Task: estimate the r2SCAN+rVV10 result for a CuInP2S6-type monolayer of CuGaP2S6 at the transition state of uniform polarization reversal (the polar form is taken with its dipole pointing up, in an applied vertical field D/ε0, positive upward, atoms held fixed) (remark: not checked against measurements).
Answer: energy relative to its polar form at -2 V/nm 201.52 meV per 10-atom cell, energy relative to its polar form at -1 V/nm 209.36 meV per 10-atom cell, energy relative to its polar form at -0.4 V/nm 214.14 meV per 10-atom cell, energy relative to its polar form at 0 V/nm 217.36 meV per 10-atom cell, energy relative to its polar form at 0.4 V/nm 220.60 meV per 10-atom cell and energy relative to its polar form at 1 V/nm 225.50 meV per 10-atom cell

Task: estimate the LDA result for a CuInP2S6-type monolayer of CuBiP2S6 at the transition state of uniform reversal with its dipole opposite to the polar form's (the polar form is taken with its dipole pointing up, in an applied vertical field D/ε0, positive upward, atoms held fixed) (remark: not checked against measurements).
Answer: energy relative to its polar form at -2 V/nm 151.05 meV per 10-atom cell, energy relative to its polar form at -1 V/nm 156.94 meV per 10-atom cell, energy relative to its polar form at -0.4 V/nm 160.54 meV per 10-atom cell, energy relative to its polar form at 0 V/nm 162.98 meV per 10-atom cell, energy relative to its polar form at 0.4 V/nm 165.43 meV per 10-atom cell and energy relative to its polar form at 1 V/nm 169.16 meV per 10-atom cell